BaNiN (space group Pnma) by r²SCAN -> states at the Fermi level 0.12 per eV per atom
Sr2MgSbO6 (space group Fm-3m) by r²SCAN -> elastic constant (C11) 243 GPa, elastic constant (C12) 76.3 GPa, elastic constant (C44) 62.9 GPa
Zr6AgC4 (space group Cmcm) by r²SCAN -> volume 15.5 Å³/atom
Sr3Cu9Ga2 (space group Immm) by r²SCAN -> mean Bader basin volume (Sr) 20.0 Å³, mean Bader basin volume (Cu) 18.1 Å³, mean Bader basin volume (Ga) 19.1 Å³